## Mg₂Hg₂Te₃Se (No. 6)
HSE06 hybrid DFT results
remark: doubtful: it includes the strain energy of another functional's geometry
mixing energy relative to MgHgTe₂ and MgHgSe₂ in the Pmn21 structure: -9.154 meV/atom